(0001) face of ruthenium with 25% of its hcp hollows filled by oxygen in a 2×2 superstructure, surface Ru atom (bonded to O and 9 Ru, and to Sn of the adsorbate; 1.1 Å below the adsorbate-free surface's top heavy atom) beside intact adsorbed Sn(NMe2)4, 0.99 nm⁻² coverage | r2SCAN on r2SCAN+rVV10 geometries (remark: at best metastable, as a reacted form is lower; a bond of the surface opens) | Bader charge of Ru (ground state) 0.13 e | Bader charge of Ru (with the core hole, counting its charge) -0.16 e
β-Si3N4(0001) with 6.0 NH2 and 6.0 NH per nm², Ru atom (in C8H10O2Ru; bonded to 6 C, and to N of the surface) of the adsorbed product of the step Ru(dmbd)(CO)3 → Ru(dmbd)(CO)2* + CO (dmbd = 2,3-dimethylbutadiene), coverage 0.67 per nm² | r2SCAN on r2SCAN+rVV10 geometries (remark: the product may have lower forms) | Bader charge of Ru (ground state) 0.76 e | Bader charge of Ru (with the core hole, counting its charge) 0.42 e | adsorbate's gain of Bader electrons with the core hole (which overstates the charge transfer) 0.17
clean RuAl(110) surface, surface Ru atom (bonded to 6 Al and 4 Ru, and to O and N of the adsorbate; 0.1 Å above the adsorbate-free surface's top heavy atom) beside intact adsorbed Co(CO)3(NO), 1.00 nm⁻² coverage | r2SCAN on r2SCAN+rVV10 geometries (remark: at best metastable, as a reacted form is lower) | Bader charge of Ru (ground state) -1.24 e | Bader charge of Ru (with the core hole, counting its charge) -1.16 e
MoN [Pnma], ruthenium diffusion via vacancies, on the Mo site, paired with a V_Mo, axes b < c < a | r²SCAN | Bader charge of Ru (at the transition state) 0.91 e | magnetic moment of Ru (at the transition state) 0.03 μB | relaxation volume (at the transition state) -1.9 Å³ | shortest Ru-N distance (at the transition state) 2.15 Å | shortest Ru-Mo distance (at the transition state) 2.70 Å
TaSi2 [P6_222], ruthenium-for-silicon substitution | r²SCAN | Bader charge of Ru -0.81 e | magnetic moment of Ru 0.0 μB | relaxation volume 4.2 Å³ | shortest Ru-Si distance 2.51 Å | shortest Ru-Ta distance 2.66 Å
interstitial Ru in amorphous Y2Si2O7, charge state q = +2, arithmetic mean over cells | r²SCAN (remark: a learned potential made the glass) | Bader charge of Ru (at the start of migration) 1.11 e | net spin moment (at the start of migration) 2 μB | distance from Ru to its nearest atom (at the start of migration) 1.98 Å | strain energy of the glass (at the start of migration) 3.55 eV
1T-HfS2 monolayer, free-standing, with one top-side S point vacancy and one Ru atom, landing site for approach from below | r2SCAN+rVV10 | Bader charge of Ru -0.39 e | Hirshfeld moment of Ru 0.00 μB | net spin moment 0 μB | shortest Ru-S distance 2.29 Å | shortest Ru-Hf distance 2.64 Å
interstitial Ru in amorphous Zr2Al2O7, charge state +3, averaged over the lowest-energy site in each cell | r²SCAN (remark: a learned potential made the glass) | Bader charge of Ru 1.48 e | net spin moment 1 μB
zinc-blende GaAs [F-43m], ruthenium interstitial, charge +2, atom: Ru with 4 Ga at 2.61 to 2.62 Å and 6 As at 2.79 to 2.80 Å, part of the defect | r²SCAN | Bader charge of Ru (ground state) 0.09 e
interstitial Ru in amorphous Ru37Ta37N26, initial guess: largest voids, structure relaxed, mean across sites | r²SCAN (remark: a learned potential made the glass) | Bader charge of Ru (at the easiest hop's saddle) -0.32 e | Bader volume of Ru (at the easiest hop's saddle) 17.1 Å³ | magnetic moment of Ru (at the easiest hop's saddle) 0.1 μB | distance from Ru to its nearest atom (at the easiest hop's saddle) 2.08 Å
W [Im-3m], ruthenium diffusion via vacancies, W-site substitutional–vacancy pair, vacancy also on the W site | r²SCAN | Bader charge of Ru (in the lowest state) -0.70 e | magnetic moment of Ru (in the lowest state) 0.0 μB | relaxation volume (in the lowest state) -7.3 Å³ | shortest Ru-W distance (in the lowest state) 2.70 Å
one Ru atom on substrate-free monolayer 1H-MoSe2 with one vacant Mo site, at its final position after adsorption | r2SCAN+rVV10 | Bader charge of Ru 0.34 e | Hirshfeld moment of Ru 0.00 μB | net spin moment 0 μB | shortest Ru-Se distance 2.42 Å | shortest Ru-Mo distance 3.08 Å
interstitial Ru in amorphous Zn2SiO4, charge state q = 0, arithmetic mean over cells | r²SCAN (remark: a learned potential made the glass; charge or spin leaves the guest in some cells; an electronic state is unsure) | Bader charge of Ru (at the transition state of migration) 0.62 e | net spin moment (at the transition state of migration) 0 μB | distance from Ru to its nearest atom (at the transition state of migration) 2.05 Å | strain energy of the glass (at the transition state of migration) 3.42 eV